Simulation summary

Task: estimate the PBE result for silver on the zinc site (site 5 of 5) in Mg2Zn5O7 in No. 160 (on 1 of 15 sublattice sites) (remark: doubtful: the moment doesn't fit the electron count, so bands are partly filled on this k-mesh).
Answer: calculated max. energy gap near EF 0.636 eV and calculated E_gap (HOMO-LUMO) 0.000 eV

Q: What does PBE give for YSc2N3 in C2/m?
A: The cell volume per atom is 12.6 Å^3/atom.